First-principles data

With BEEF-vdW, we obtain for a Co-for-Ag substitution (Co_Ag) in AgNCO (space group R-3) (Co doping level: 8.33%) a M_tot per cell of 2 Bohr magnetons and a largest atomic spin magnetic moment of 1.895 Bohr magnetons.
Calculations on Mn2NbGe (space group Ama2) with r2SCAN (remark: doubtful: a missing or small moment may come from starting with too little spin, or none) yield an E_f of 0.1 eV atom⁻¹.
With PBEsol, we obtain for a (101)-oriented SmCoSb2 surface (space group P4/nmm) (7.8 Å thick) a magnetization M of 1.4 μB per atom.
With r2SCAN, we obtain for a (001)-oriented SbVO4 surface (space group P21/c) (5.2 Å thick) (remark: not the ground state) a magnetization M of 0.0 μB per atom.
Calculations on a neutral Br vacancy defect (Va_Br) (next to 3 V) in V2MnBr6 (space group C2/m) (27-atom simulation cell, with respect to the elemental phases) with LDA (remark: not the ground state; doubtful: it includes the strain energy of another functional's geometry) yield a formation energy of 4.3 eV.
Calculations on a (100)-oriented Ba2CaB2S6 surface (space group C2/m) (14.9 Å thick) with MS2 yield a valence band maximum below the vacuum level of 4.5 eV.
Calculations on a neutral Al-on-Ti antisite (next to 3 Al, 3 Cu and 6 Ti) in Ti2CuAl3 (space group P3m1) (24-atom cell) with r2SCAN yield an avg. 1NN radial relaxation around the defect (+ outward, − inward) of -0.001 Å and a max. displacement of host atoms of 0.070 Å.
Calculations on a (110)-oriented B2 ScZn surface (space group Pm-3m) (4.7 Å thick) with LDA (remark: doubtful: it includes the strain energy of another functional's geometry) yield a surface formation energy of 1.7 J m-2.
Calculations on PdHg (space group P213) with r²SCAN+D3(BJ)-ATM+SOC yield a calculated band gap E_g of 0.0 eV.
Calculations on the (100) surface of SrPSe3 (space group P21/c) (11.5 Å film) with HSE12 (remark: doubtful: it includes the strain energy of another functional's geometry) yield a surface formation energy of 0.2 J m-2.
With PBEsol, we obtain for a (110)-oriented BaCd2 surface (space group Imma) (4.4 Å thick) a workfunction of 1.8 eV.
With MS-PBEl, we obtain for CuZnAs (space group F-43m) (remark: doubtful: it includes the strain energy of another functional's geometry) an E_f of 0.0 eV atom⁻¹.
Calculations on Cu substituting for Au in Nb2Ru2Au (space group P4/mbm) (1 in 6) with PBEsol yield a DOS within ~0.4 eV of E_F of 0.678 states/eV per atom.
Calculations on an In-for-Ge substitution (In_Ge) in germanium dioxide (space group Pnma) (site fraction 1/8) with vdW-DF2 (remark: doubtful: it includes the strain energy of another functional's geometry) yield a ΔE_sub of 1.7 eV.
Calculations on a Li-for-Ga substitution (Li_Ga) (next to 6 Cd and 3 Gd) in GdCdGa (space group P31m) (site fraction 1/9) with PBEsol yield an a-axis length of 7.173 Å, a c-axis lattice parameter of 4.389 Å, a ⟨d⟩ from the doped site to its 9 NNs of 2.854 Å and a volumetric strain based on volume per atom of -0.056 %.
Calculations on a neutral H interstitial defect (H_i) in SrAu2In (space group P63/mmc) (32 atoms per supercell) with HSE06 yield a DOS within ~0.4 eV of E_F of 0.355 states/eV per atom.
Calculations on a Ru-for-Ir substitution (Ru_Ir) in Ba2Ir2BSn2 (space group C2/m) (site fraction 1/8) with PBEsol yield a ΔE_sub of 0.7 eV.
Calculations on a (001)-oriented α-copper(II) orthovanadate surface (6.1 Å thick) with r2SCAN yield a valence band maximum below the vacuum level of 6.8 eV.
Calculations on a Sr-for-Ba substitution (Sr_Ba) (10-fold site) in Ba2CdS3 (space group Pnma) (site fraction 1/16) with PET-OMat-S (machine-learned potential) yield a ΔE_sub of 0.2 eV.
Calculations on a neutral P vacancy defect (Vac_P) in BaPd4BiP2 (space group P4/mmm) (32 atoms per supercell) with HSE06 yield a DOS within ~0.4 eV of E_F of 0.473 states/eV per atom.
Calculations on CoAsTe (space group P213) with LDA yield a harmonic average of the effective mass of holes over crystal directions of 0.333 mₑ.
With r2SCAN, we obtain for a Ru-for-Rh substitution (Ru_Rh) (next to 1 Mn, 5 Rh and 8 Ti) in Ti4MnRh3 (space group P4/mmm) (site fraction 1/12) an a-axis length of 3.064 Å, a c-axis lattice parameter of 12.14 Å, a ⟨d⟩ from the doped site to its 14 NNs of 2.830 Å and a volumetric strain based on volume per atom of 0.069 %.
With HISS, we obtain for manganese gallate (space group I-4) a calculated largest energy gap near the Fermi level of 3.701 eV, a calculated gap between the highest occupied and lowest unoccupied levels of 3.701 eV and a largest atomic spin magnetic moment of 4.332 Bohr magnetons. When MnGa2O4 (spinel, Fd-3m) is measured, the ordered moment is 3.6 μB (for Mn, Mn2+ on tetrahedral A sites, neutron diffraction).
Calculations on TaCoNiSi3 (space group R3m) with LDA (remark: doubtful: it includes the strain energy of another functional's geometry) yield an E_f of -0.5 eV atom⁻¹.